Simulation summary

When Si replacing Hf complexed with Si replacing Hf in monoclinic hafnia (charge +1, spin 1/2, about C1 symmetry, nucleus: Si with 4 O at 1.65 to 1.71 Å, part of the defect, 3.2 Å from the atom with the most spin) is calculated with r2SCAN on HSE06 geometries (remark: the isotropic part lacks core polarization), the isotropic HFCC of ²⁹Si is 0.17 MHz and the ²⁹Si anisotropic hyperfine parameter b (with A∥ = a + 2b) is -0.27 MHz.
We ran PBEsol on HSE06 geometries on F in an interstitial position complexed with O in an interstitial position in zinc-blende SiGe (an ordered alloy, charge 0, spin 1/2, about Cs symmetry, nucleus: Si with 4 Ge at 2.39 to 2.40 Å, 5.95 Å from the atom with the most spin) (remark: this charge is never the stable one; sensitive to the k-mesh; the isotropic part lacks core polarization) and found that its isotropic HFCC of ²⁹Si is -14.7 MHz and its ²⁹Si anisotropic hyperfine parameter b (with A∥ = a + 2b) is -1.69 MHz.
We ran r2SCAN on HSE06 geometries on a Si-on-C antisite complexed with vanadium replacing Si in 4H-silicon carbide (4H polytype, charge +2, spin 1/2, on the hexagonal site of C and the hexagonal site of Si, about Cs symmetry, nucleus: Si with 4 C at 1.82 to 1.95 Å and 1 V at 2.42 Å, 2.42 Å from the atom with the most spin, mean of 2 alike) (remark: the isotropic part lacks core polarization) and found that its isotropic HFCC of ²⁹Si is 2.58 MHz and its ²⁹Si anisotropic hyperfine parameter b (with A∥ = a + 2b) is -1.37 MHz.
When Bi on a lattice site complexed with the vacancy in silicon (charge 0, spin 1/2, about Cs symmetry, nucleus: Si with 4 Si at 2.36 Å, 3.84 Å from the atom with the most spin, mean of 2 alike) is calculated with DD-PBE0 on HSE06 geometries (remark: the ground state is unsure; may be spin-contaminated; the isotropic part lacks core polarization), the isotropic HFCC of ²⁹Si is -20.8 MHz and the ²⁹Si anisotropic hyperfine parameter b (with A∥ = a + 2b) is -3.88 MHz.
When F replacing O complexed with an O-site vacancy in tetragonal zirconium orthosilicate in I4₁/amd (charge -2, spin 1/2, about Cs symmetry, nucleus: Si with 4 O at 1.63 to 1.67 Å, 2.8 Å from the atom with the most spin) is calculated with PBEsol on HSE06 geometries (remark: the isotropic part lacks core polarization), the isotropic HFCC of ²⁹Si is 4.10 MHz and the ²⁹Si anisotropic hyperfine parameter b (with A∥ = a + 2b) is 0.44 MHz.
We ran r2SCAN on HSE06 geometries on Pd replacing Si in β-silicon nitride in P6₃/m (charge -1, spin 3/2, about Cs symmetry, nucleus: Si with 4 N at 1.68 to 1.74 Å, 3.09 Å from the atom with the most spin) (remark: the ground state is unsure; the isotropic part lacks core polarization) and found that its isotropic HFCC of ²⁹Si is 2.36 MHz and its ²⁹Si anisotropic hyperfine parameter b (with A∥ = a + 2b) is -0.41 MHz.
When Ti on Hf's site next to Y on Hf's site in HfSiO4 in I41/amd (charge 0, spin 1/2, about C1 symmetry, nucleus: Si with 4 O at 1.61 to 1.67 Å, 3.22 Å from the atom with the most spin) is calculated with HSE06 (remark: the isotropic part lacks core polarization), the isotropic HFCC of ²⁹Si is 15.5 MHz and the ²⁹Si anisotropic hyperfine parameter b (with A∥ = a + 2b) is -0.69 MHz.
We ran PBEsol on HSE06 geometries on Ga replacing Si complexed with Ge replacing Si in α-quartz silicon dioxide in P3₂21 (charge +1, spin 1, about C1 symmetry, nucleus: Si with 4 O at 1.58 to 1.70 Å, 3.57 Å from the atom with the most spin) (remark: not a gapped ground state in this method; the isotropic part lacks core polarization) and found that its isotropic HFCC of ²⁹Si is 11.2 MHz and its ²⁹Si anisotropic hyperfine parameter b (with A∥ = a + 2b) is 0.15 MHz.